Within SevenNet-l3i5 (machine-learned potential), laitakarite (Bi4Se3) (remark: doubtful: it includes the strain energy of another functional's geometry) is found to have an energy of formation of -0.3 eV per atom.
Within PET-OMAD-S (machine-learned potential), Cu2ZrBi2 [P-3m1] is found to have a bulk modulus of 42 GPa.
Mg2SnSiO6 [R3] was studied in PBE, where its shear modulus (Hill average) equals 90.32 GPa, its Young's modulus (Hill average) equals 227.3 GPa, its elastic constant C11 equals 332.9 GPa, its elastic constant C12 equals 127.3 GPa and its elastic constant C13 equals 66.83 GPa.
In experiments on unstrained CuCl (F-43m), the band gap is 3.31 eV. wurtzite CuCl (uniaxial ε_[1-100] = +2%, ε_⊥ = 0) was studied in HSE06, where its calculated smallest direct gap equals 2.345 eV.